Simulation summary

We ran DFT (r2SCAN) on the rhombohedral Ca4Pt2Pd(10-11) surface (R-3m) (film thickness 8.3 Å) and found that its surface energy σ is 0.90 J/m2. When a neutral O monovacancy (site 1 of 2) in tetragonal Sc2IrO6 (P42/mnm) (pure-element reservoirs, 36-atom supercell) is calculated with DFT (PBEsol), the formation energy E_f is 2.72 eV. When Pt incorporated on the Cu sublattice (site 1 of 3) in orthorhombic Ca4Cu3Al (Pmm2) (1-in-12 replacement) is calculated with DFT (r2SCAN), the density of states within about 0.4 eV of the Fermi energy is 0.611 states/eV per atom. When a neutral Li interstitial in Sn4GeSe10 (P-3m1) (45-atom cell, from the pure elements) is calculated with HSE06+D3(BJ) (remark: doubtful: it includes the strain energy of another functional's geometry), the formation energy E_f is -1.86 eV. We ran rev-vdW-DF2 on the tetragonal Y4AsTe3(100) surface (I4/mmm) (film thickness 15.0 Å) and found that its vacuum work function is 3.27 eV. When a neutral Ru vacancy in Y4RuIr (C2/c) (24-atom cell) is calculated with BEEF-vdW, the density of states within about 0.4 eV of the Fermi energy is 0.949 states/eV per atom. We ran optPBE-vdW on tetragonal Si4CGe3 (P-4m2) and found that its density of states within about 0.4 eV of the Fermi energy is 0.082 states/eV per atom. We ran r²SCAN+rVV10 on Ba5Co5O14 (P-3m1) and found that its formation energy is -2.14 eV/atom. When the monoclinic Ga5P4Sb(010) surface (Cm) (film thickness 7.9 Å) is calculated with DFT (PBEsol), the EA is 4.17 eV. When a neutral In monovacancy in trigonal YSc3In2N6 (P-3m1) (36-atom simulation cell) is calculated with DFT (r2SCAN) (remark: doubtful: the moment doesn't fit the electron count, so bands are partly filled on this k-mesh), the total spin magnetic moment of the cell is 1.938 μ_B and the maximum local spin moment is 0.401 μ_B. When the tetragonal La5PSe4(100) surface (I4/mmm) (film thickness 8.5 Å) is calculated with r²SCAN+rVV10, the vacuum work function is 2.42 eV. We ran hybrid DFT (HSE06) on rhombohedral Hf3NbN4 (R-3m) (remark: doubtful) and found that its density of states within about 0.4 eV of the Fermi energy is 0.284 states/eV per atom. We ran DFT (PBEsol) on Li incorporated on the Mg sublattice in tetragonal Mg2Pt9Ni (P4/mmm) (1-in-8 replacement) and found that its density of states within about 0.4 eV of the Fermi energy is 0.953 states/eV per atom, its spin polarization P close to the Fermi level is -0.56 % and its maximum local spin moment is 0.372 μ_B. When La substituting for Y in Y2PtCu4Ga3 (P-4m2) (1 in 8) is calculated with DFT (r2SCAN), the density of states within about 0.4 eV of the Fermi energy is 0.493 states/eV per atom. We ran DFT (r2SCAN) on Au incorporated on the Pd sublattice (site 2 of 3) in rhombohedral Lu3Pd4 (R-3) (1-in-16 replacement) and found that its a is 12.90 Å, its c is 5.654 Å, its average distance from the dopant site to its 8 nearest neighbors is 2.943 Å and its relative variation of the volume per atom is 0.569 %. When a neutral Ru-on-Ti antisite (site 3 of 3) in tetragonal Ti3Ta2NbRu6 (I4mm) (24-atom simulation cell) is calculated with r²SCAN+SOC, the density of states within about 0.4 eV of the Fermi energy is 0.585 states/eV per atom. We ran hybrid DFT (HSE06) on Sb incorporated on the Zr sublattice (next to 6 Te) in a sheet of Zr2SeTe3 (1-in-12 replacement) and found that its calculated width of the largest electronic gap close to E_F is 0.397 eV and its calculated HOMO-LUMO gap is 0.000 eV. When Zr4SiC2 (P21/m) is calculated with DFT (r2SCAN), the a is 3.443 Å, the length of lattice vector b is 11.71 Å and the c is 5.880 Å. We ran hybrid DFT (HSE06) on Mg5BeNiO8 (Immm) and found that its formation energy is -2.31 eV/atom. We ran DFT (PBEsol) on Cl incorporated on the Se sublattice (next to 3 Cu and 3 Hf) in triclinic Cu2HfSe3 (P-1) (1-in-12 replacement) and found that its calculated width of the largest electronic gap close to E_F is 0.513 eV and its calculated HOMO-LUMO gap is 0.000 eV. We ran SevenNet-0 (machine-learned potential) on the orthorhombic Ti3Co(100) surface (Imm2) (film thickness 8.6 Å) (remark: doubtful) and found that its surface energy σ is 2.00 J/m2. When Se incorporated on the O sublattice in hexagonal Zr3O (P6322) (1-in-6 replacement) is calculated with DFT (PBEsol), the density of states within about 0.4 eV of the Fermi energy is 0.714 states/eV per atom. We ran DFT (PBEsol) on SrBi2S6 (P-31m) and found that its mean atomic volume is 27.3 Å3/atom. When Pd incorporated on the Pt sublattice in cubic MgIrPtZn (F-43m) (1-in-8 replacement) is calculated with r²SCAN+D3(BJ), the density of states within about 0.4 eV of the Fermi energy is 0.273 states/eV per atom.